ZrVS₄ (zirconium vanadium sulfide) [P6̄m2], -0.5% isotropic strain within the (0001) plane / PBE+D3(BJ) / volume 18.9 A^3/atom